When KOCN [Ima2] is calculated with TASK, the computed offset of the lowest direct gap above the band gap from the TASK meta-GGA is 0.08 eV.